{"compound": "OH-terminated bixbyite In2O3(111) with a bridging OH density of 3.4 nm⁻²", "system": "surface O atom (bonded to H and In, and to Hf of the adsorbate; 0.5 Å above the adsorbate-free surface's top heavy atom) beside reacted Hf(NMe2)4 (turned into C8H25HfN4 (with H from the slab, on In and O)), coverage 0.56 per nm²", "method": "r2SCAN on r2SCAN+rVV10 geometries", "remark": "other products may be lower", "Bader charge of O (ground state) [e]": -1.34, "Bader charge of O (with the core hole, counting its charge) [e]": -0.83}
{"compound": "bare β-Ga2O3(010)", "system": "O atom (bonded to H and C, and to Ga of the surface; donating an H bond to O) of intact adsorbed hexafluoroacetylacetone (enol), coverage 0.73 per nm²", "method": "r2SCAN on r2SCAN+rVV10 geometries", "remark": "the surface is metastable, as it has a lower form; at best metastable, as a reacted form is lower; a bond of the surface opens", "Bader charge of O (ground state) [e]": -1.25, "Bader charge of O (with the core hole, counting its charge) [e]": -0.74, "adsorbate's gain of Bader electrons with the core hole (which overstates the charge transfer)": 0.24}
{"compound": "hydroxylated monoclinic HfO2 (001) facet with 7.6 μ-OH groups per nm²", "system": "surface O atom (bonded to H and 2 Hf, and to Mg of the adsorbate; 0.2 Å above the adsorbate-free surface's top heavy atom) beside the adsorbed product of the step O-H* + MgCp2 → O-Mg(C5H5)* + CpH, coverage 0.95 per nm²", "method": "r2SCAN on r2SCAN+rVV10 geometries", "remark": "the product may have lower forms", "Bader charge of O (ground state) [e]": -1.42, "Bader charge of O (with the core hole, counting its charge) [e]": -0.88}
{"compound": "TiN(111)/a-HfO2/TiN(111) stack with 5.2 extra O atoms per nm²", "system": "O atom (bonded to 3 Hf at 2.03 to 2.11 Å; 3.6 Å into the amorphous HfO2 from the electrode's outer plane) in a stack", "method": "DFT (r2SCAN)", "remark": "one small model of the interface; the stack has a lower, rebuilt form", "Bader charge of O (ground state) [e]": -1.35, "gain of electrons on the atom with a core hole (in the bands within about 1 eV of the Fermi level)": 0.00}
{"compound": "pristine hexagonal La2O3(0001)", "system": "surface O atom (bonded to O and 3 La; 1.4 Å below the adsorbate-free surface's top heavy atom) beside reacted ClF3 (split into ClF (on La) and 2 × F (on La)), coverage 0.83 per nm²", "method": "r2SCAN on r2SCAN+rVV10 geometries", "remark": "other products may be lower; a little less sure, as it converged slowly", "Bader charge of O (with the core hole, counting its charge) [e]": -0.46}
{"compound": "amorphous ZrO2 between TiN(001) electrodes with 5.2 more O per nm²", "system": "added O atom (bonded to 6 Ti at 2.19 to 2.21 Å; 4.3 Å into the electrode from the electrode's outer plane) at O on N's site (4.3 Å into the electrode from the electrode's outer plane) in a stack", "method": "DFT (r2SCAN)", "remark": "one small model of the interface", "Bader charge of O (ground state) [e]": -1.47}
{"compound": "Mo(110)/monoclinic HfO2(010)/Mo(110) with an excess of 5.6 O atoms nm⁻²", "system": "O atom (bonded to 1 Al at 2.06 Å and 3 Hf at 2.08 to 2.23 Å; bonded to the added Al; 4.4 Å into the monoclinic HfO2(010) from the electrode's outer plane) at Al on Hf's site (3.3 Å into the monoclinic HfO2(010) from the electrode's outer plane) in a stack", "method": "DFT (r2SCAN)", "remark": "one small model of the interface; atoms move off their sites", "Bader charge of O (ground state) [e]": -1.44, "gain of electrons on the atom with a core hole (in the bands within about 1 eV of the Fermi level)": 0.00}
{"compound": "hafnium zirconate", "space_group": "Pc", "system": "Si at the Hf position complexed with Ta at the Hf position, polar orthorhombic phase, Hf and Zr in alternate (001) planes, charge -1", "method": "DFT (r2SCAN)", "Bader charge of O (one atom 2.8 Å from the defect's centre) [e]": -1.33, "Bader charge of O (one atom 3.2 Å from the defect's centre) [e]": -1.29, "Bader charge of O (one atom 3.3 Å from the defect's centre) [e]": -1.28, "Bader charge of O (one atom 3.5 Å from the defect's centre) [e]": -1.31, "Bader charge of O (one atom 3.6 Å from the defect's centre, the lower in value of 2 sorts there) [e]": -1.49, "Bader charge of O (one atom 3.6 Å from the defect's centre, the higher in value of 2 sorts there) [e]": -1.27}
{"compound": "hydroxylated α-Al2O3(0001), with 15.3 bridging OH per nm²", "system": "surface O atom (bonded to H and 2 Al, and to W of the adsorbate; donating 2 H bonds to O; 0.1 Å below the adsorbate-free surface's top heavy atom; one of 2 alike) beside the adsorbed product of the step O-WCl4* + H2O → O-WCl3(OH)* + HCl (earlier: WCl5 binds at O-H and loses Cl as HCl), coverage 0.73 per nm²", "method": "r2SCAN on r2SCAN+rVV10 geometries", "remark": "the product may have lower forms", "Bader charge of O (ground state) [e]": -1.46, "Bader charge of O (with the core hole, counting its charge) [e]": -0.97, "range of the initial-state O 1s shifts over the like atoms (highest less lowest) [eV]": 0.14}
{"compound": "baddeleyite (zirconium(IV) oxide)", "system": "C at the O position complexed with Ca at the Zr position, charge -2, on the O site with 3 Zr at 2.05 to 2.16 Å, atom: O with 2 Zr at 1.98 to 2.11 Å and 1 Ca at 2.22 Å, 2.2 Å from the defect", "method": "DFT (r2SCAN)", "Bader charge of O (ground state) [e]": -1.31, "change in the Bader charge of O (from the perfect crystal) [e]": -0.01}
{"compound": "MgO", "space_group": "Fm-3m", "system": "F on O's site next to Li on Mg's site, charge 0", "method": "DFT (r2SCAN)", "Bader charge of O (mean over 4 atoms 2.4 Å from the defect's centre) [e]": -1.66, "Bader charge of Mg (mean over 4 atoms 2.4 Å from the defect's centre) [e]": 1.67, "Bader charge of O (one atom 3.2 Å from the defect's centre) [e]": -1.66, "Bader charge of Mg (one atom 3.3 Å from the defect's centre) [e]": 1.67, "Bader charge of Mg (mean over 4 atoms 3.7 Å from the defect's centre) [e]": 1.67}
{"compound": "NH/TiN(111) (1 ML, bulk-continuation N sites)", "system": "O atom (bonded to Ti of the surface) of adsorbed atomic O, coverage 1.08 per nm²", "method": "r2SCAN on r2SCAN+rVV10 geometries", "remark": "an idealized termination; a bond of the surface opens", "Bader charge of O (ground state) [e]": -1.00, "Bader charge of O (with the core hole, counting its charge) [e]": -0.64, "adsorbate's gain of Bader electrons with the core hole (which overstates the charge transfer)": 0.64}